First-principles data

Q: What does r2SCAN give for HgSnSe [Cmme] (at 6 GPa)?
A: The calculated band-gap energy is 0.00 eV.

Task: estimate the WC result for SrMgZnAl2 [I-4m2].
Answer: calculated band-gap energy 0.00 eV

Task: estimate the HSE12 result for ordered W0.5Mo0.5Rh [Cmmm, orthorhombic].
Answer: calculated band-gap energy 0.00 eV

Task: estimate the HSE06 result for MgAg2SiSe4 [I-4].
Answer: calculated band-gap energy 2.18 eV

Q: What does HISS+SOC give for Ge1 Se1 Sn2 Te2 [C2, monoclinic]?
A: The calculated band-gap energy is 0.41 eV.

Q: What does HSE06 give for B3 N2 P1 [Imm2, orthorhombic] (+3.6% biaxial strain in the (100) plane, other dimensions held)?
A: The calculated band-gap energy is 1.30 eV.

When Ge1 Pt1 (phase not stated) is measured, the band gap is 0 eV (a metal, no gap).
Q: What does HSE06 give for Ge1 Pt1 [P213, cubic]?
A: The calculated band-gap energy is 0.00 eV.

Q: What does mBEEF give for Cu1 In1 Ti1 Zr1 [P4mm, tetragonal]?
A: The calculated band-gap energy is 0.00 eV.

Q: What does LDA give for Ca1 Pb1 Se2 [R-3m, rhombohedral]?
A: The calculated band-gap energy is 1.24 eV.

Q: What does HLE16 give for ordered In0.5GaAl0.5O3 [R-3, rhombohedral] (+1.5% biaxial strain in the (0001) plane)?
A: The calculated band-gap energy is 3.37 eV.

Q: What does PBEsol+D3(BJ) give for InGaSTe2 [Cc]?
A: The calculated band-gap energy is 1.25 eV.

Q: What does HSE06 give for Al1 Ca3 F1 O4 [I4/mcm, tetragonal] (on the lattice of Sr3AlO4F)?
A: The calculated band-gap energy is 4.95 eV.

Task: estimate the HSE12s result for ordered WSe0.5STe0.5 [Cm, monoclinic] (+1% uniaxial strain along [001], other dimensions held).
Answer: calculated band-gap energy 0.68 eV

Measurements on unstrained Ni3 Si1 (Pm-3m) find a band gap of 0 eV (metallic, no gap).
Task: estimate the PBEsol+DMFT result for Ni3 Si1 [Pm-3m, cubic] (-1% uniaxial strain along [110]).
Answer: calculated band-gap energy 0.00 eV

Q: What does MVS give for Al1 B4 N5 [I-4m2, tetragonal] (+1% uniaxial strain along [110])?
A: The calculated band-gap energy is 3.91 eV.

Q: What does RS-DDH give for Ga1 In4 N6 Y1 [C2/m, monoclinic] (on the lattice of ScIn4GaN6)?
A: The calculated band-gap energy is 1.29 eV.

Q: What does PBEsol give for C1 Zr2 [P42/mnm, tetragonal]?
A: The calculated band-gap energy is 0.00 eV.

Task: estimate the PBEsol result for N1 Ti1 W1 [P2/m, monoclinic] (on the lattice of WMoN).
Answer: calculated band-gap energy 0.00 eV

Task: estimate the HSE06 result for Cs2 Hg1 I1 [Cmcm, orthorhombic].
Answer: calculated band-gap energy 0.00 eV

Experiment gives unstrained ZnS (cubic, F-43m) a band gap of 3.68 eV (298 K).
Task: estimate the HSE06 result for 15R-ZnS [R3m, rhombohedral] (+1.2% uniaxial strain along [11-20]).
Answer: calculated band-gap energy 3.39 eV

Q: What does B1WC give for Ga2 In1 Sb3 [Imm2, orthorhombic]?
A: The calculated band-gap energy is 0.45 eV.

Task: estimate the DD-r²SCANH result for Lu2TaNbSe8 [P2].
Answer: calculated band-gap energy 1.01 eV

Task: estimate the mBEEF result for ScInAl2O6 [P-3m1].
Answer: calculated band-gap energy 3.72 eV

Q: What does SCAN+rVV10 give for FeB-type HfSi?
A: The calculated band-gap energy is 0.00 eV.